{"formula": "EtCOOH adsorbed on bare Co(0001)", "case": "coverage 1.19 × 10¹⁴ cm⁻², molecular state", "xc": "r2SCAN+rVV10", "deformation energy of the substrate [eV]": 0.09, "energy cost of distorting the adsorbate from its free geometry to its adsorbed geometry [eV]": 0.15, "interaction energy between the distorted adsorbate and distorted surface [eV]": -1.20, "ΔEc,nl on adsorption (nonlocal dispersion term) [eV]": -0.38}
{"formula": "SiF2 adsorbed on hydroxylated anatase TiO2(001) with 4.7 × 10¹⁴ terminal OH per cm²", "case": "coverage 0.78 × 10¹⁴ cm⁻², molecular state", "xc": "r2SCAN+rVV10", "remark": "the gap nearly closes, so it's sensitive to the cell and method; the real surface's reconstruction is left out; a bond of the surface opens", "deformation energy of the substrate [eV]": 5.02, "energy cost of distorting the adsorbate from its free geometry to its adsorbed geometry [eV]": 0.13, "interaction energy between the distorted adsorbate and distorted surface [eV]": -7.90, "ΔEc,nl on adsorption (nonlocal dispersion term) [eV]": -0.23, "ΔZPE of adsorption [eV]": 0.12, "maximum adsorbate vibrational wavenumber (harmonic approximation) [1/cm]": 945}
{"formula": "AlMe3 adsorbed on bare bixbyite In2O3(111)", "case": "coverage 0.56 × 10¹⁴ cm⁻², molecular state", "xc": "r2SCAN+rVV10", "remark": "at best metastable, as a reacted form is lower in r2SCAN+rVV10", "deformation energy of the substrate [eV]": 0.48, "energy cost of distorting the adsorbate from its free geometry to its adsorbed geometry [eV]": 1.50, "interaction energy between the distorted adsorbate and distorted surface [eV]": -4.43, "ΔEc,nl on adsorption (nonlocal dispersion term) [eV]": -0.39}
{"formula": "H2S adsorbed on amorphous Si3N4 with 4.3 F and 4.3 NH per nm²", "case": "coverage 0.86 × 10¹⁴ cm⁻², molecular state", "xc": "r2SCAN+rVV10", "remark": "one small patch, and a learned potential made the glass; the surface is metastable, as it has a lower form", "deformation energy of the substrate [eV]": 0.03, "energy cost of distorting the adsorbate from its free geometry to its adsorbed geometry [eV]": 0.00, "interaction energy between the distorted adsorbate and distorted surface [eV]": -0.45, "ΔEc,nl on adsorption (nonlocal dispersion term) [eV]": -0.13, "ΔZPE of adsorption [eV]": 0.06, "maximum adsorbate vibrational wavenumber (harmonic approximation) [1/cm]": 2695}
{"formula": "aniline adsorbed on a free sheet of graphene", "case": "coverage 0.77 × 10¹⁴ cm⁻², molecular state", "xc": "r2SCAN+rVV10", "deformation energy of the substrate [eV]": 0.00, "energy cost of distorting the adsorbate from its free geometry to its adsorbed geometry [eV]": 0.00, "interaction energy between the distorted adsorbate and distorted surface [eV]": -0.55, "ΔEc,nl on adsorption (nonlocal dispersion term) [eV]": -0.35}
{"formula": "B2H6 adsorbate on a clean MgO(100) substrate", "case": "coverage 0.71 × 10¹⁴ cm⁻², molecular state", "xc": "r2SCAN+rVV10", "remark": "at best metastable, as a reacted form is lower in r2SCAN+rVV10", "deformation energy of the substrate [eV]": 0.01, "energy cost of distorting the adsorbate from its free geometry to its adsorbed geometry [eV]": 0.01, "interaction energy between the distorted adsorbate and distorted surface [eV]": -0.35, "ΔEc,nl on adsorption (nonlocal dispersion term) [eV]": -0.17}
{"formula": "Br2 on mono-Cl-terminated Si(100)-(2×1), both dimer atoms carrying one Cl each", "case": "coverage 0.85 × 10¹⁴ cm⁻², molecular state", "xc": "r2SCAN+rVV10", "deformation energy of the substrate [eV]": 0.00, "energy cost of distorting the adsorbate from its free geometry to its adsorbed geometry [eV]": 0.00, "interaction energy between the distorted adsorbate and distorted surface [eV]": -0.21, "ΔEc,nl on adsorption (nonlocal dispersion term) [eV]": -0.14, "ΔZPE of adsorption [eV]": 0.01, "maximum adsorbate vibrational wavenumber (harmonic approximation) [1/cm]": 323}
{"formula": "single N atom on GaN(0001) whose outermost Ga atoms carry NH2 (75%) and NH3 (25%)", "case": "adsorbate surface density 0.95 × 10¹⁸ m⁻²", "xc": "r2SCAN+rVV10", "remark": "the slab has an unscreened polarization field; at best metastable, as a reacted form is lower in r2SCAN+rVV10", "deformation energy of the substrate [eV]": 0.00, "interaction energy between the distorted adsorbate and distorted surface [eV]": -0.10, "ΔEc,nl on adsorption (nonlocal dispersion term) [eV]": -0.06, "ΔZPE of adsorption [eV]": 0.01}
{"formula": "chlorotrimethylsilane on the clean Pt(111) surface", "case": "coverage 0.94 × 10¹⁴ cm⁻², molecular state", "xc": "r2SCAN+rVV10", "remark": "at best metastable, as a reacted form is lower in r2SCAN+rVV10", "deformation energy of the substrate [eV]": 0.03, "energy cost of distorting the adsorbate from its free geometry to its adsorbed geometry [eV]": 0.05, "interaction energy between the distorted adsorbate and distorted surface [eV]": -0.88, "ΔEc,nl on adsorption (nonlocal dispersion term) [eV]": -0.50}
{"formula": "AlMeCl2 adsorbed on bare NiSi(010), in the setting Pnma, whose b is the shortest axis", "case": "coverage 0.89 × 10¹⁴ cm⁻², molecular state", "xc": "r2SCAN+rVV10", "remark": "the thin slab distorts; the surface is metastable, as it has a lower form; at best metastable, as a reacted form is lower in r2SCAN+rVV10", "deformation energy of the substrate [eV]": 0.20, "energy cost of distorting the adsorbate from its free geometry to its adsorbed geometry [eV]": 1.60, "interaction energy between the distorted adsorbate and distorted surface [eV]": -3.92, "ΔEc,nl on adsorption (nonlocal dispersion term) [eV]": -0.43}
{"formula": "SiCl2 adsorbate on dimerized Si0.5Ge0.5(100), 2×1 reconstruction, every dimer atom carrying exactly one H", "case": "coverage 0.82 × 10¹⁴ cm⁻², molecular state", "xc": "r2SCAN+rVV10", "remark": "one random arrangement of the alloy; at best metastable, as a reacted form is lower in r2SCAN+rVV10", "deformation energy of the substrate [eV]": 0.15, "energy cost of distorting the adsorbate from its free geometry to its adsorbed geometry [eV]": 0.03, "interaction energy between the distorted adsorbate and distorted surface [eV]": -0.88, "ΔEc,nl on adsorption (nonlocal dispersion term) [eV]": -0.29, "ΔZPE of adsorption [eV]": 0.03, "maximum adsorbate vibrational wavenumber (harmonic approximation) [1/cm]": 447}
{"formula": "MoF6 on unpassivated, bare Cu(111)", "case": "coverage 1.14 × 10¹⁴ cm⁻², molecular state", "xc": "r2SCAN+rVV10", "deformation energy of the substrate [eV]": 0.06, "energy cost of distorting the adsorbate from its free geometry to its adsorbed geometry [eV]": 0.95, "interaction energy between the distorted adsorbate and distorted surface [eV]": -2.56, "ΔEc,nl on adsorption (nonlocal dispersion term) [eV]": -0.35}
{"formula": "SiH4 adsorbed on Ge(100)-(2×1), with one Cl on each dimer atom", "case": "coverage 0.78 per nm², intact", "xc": "r2SCAN+rVV10", "deformation energy of the substrate [eV]": 0.00, "energy cost of distorting the adsorbate from its free geometry to its adsorbed geometry [eV]": 0.00, "interaction energy between the distorted adsorbate and distorted surface [eV]": -0.13, "ΔEc,nl on adsorption (nonlocal dispersion term) [eV]": -0.09, "ΔZPE of adsorption [eV]": 0.02, "maximum adsorbate vibrational wavenumber (harmonic approximation) [1/cm]": 2246}
{"formula": "PH3 on hydroxylated β-Ga2O3(010) with 5.8 nm⁻² terminal and 5.8 nm⁻² bridging OH", "case": "coverage 0.73 × 10¹⁴ cm⁻², molecular state", "xc": "r2SCAN+rVV10", "deformation energy of the substrate [eV]": 0.14, "energy cost of distorting the adsorbate from its free geometry to its adsorbed geometry [eV]": 0.03, "interaction energy between the distorted adsorbate and distorted surface [eV]": -0.64, "ΔEc,nl on adsorption (nonlocal dispersion term) [eV]": -0.21, "ΔZPE of adsorption [eV]": 0.07, "maximum adsorbate vibrational wavenumber (harmonic approximation) [1/cm]": 2451}
{"formula": "GaEt3 adsorbed on a free monolayer of MoS2, with one top S in 16 missing", "case": "coverage 0.72 × 10¹⁴ cm⁻², molecular state", "xc": "r2SCAN+rVV10", "deformation energy of the substrate [eV]": 0.00, "energy cost of distorting the adsorbate from its free geometry to its adsorbed geometry [eV]": 0.05, "interaction energy between the distorted adsorbate and distorted surface [eV]": -0.80, "ΔEc,nl on adsorption (nonlocal dispersion term) [eV]": -0.54}
{"formula": "XeF2 adsorbed on bare α-Al2O3(0001)", "case": "coverage 0.73 per nm², intact", "xc": "r2SCAN+rVV10", "remark": "at best metastable, as a reacted form is lower in r2SCAN+rVV10", "deformation energy of the substrate [eV]": 0.55, "energy cost of distorting the adsorbate from its free geometry to its adsorbed geometry [eV]": 0.44, "interaction energy between the distorted adsorbate and distorted surface [eV]": -2.51, "ΔEc,nl on adsorption (nonlocal dispersion term) [eV]": -0.25, "ΔZPE of adsorption [eV]": 0.02, "maximum adsorbate vibrational wavenumber (harmonic approximation) [1/cm]": 614}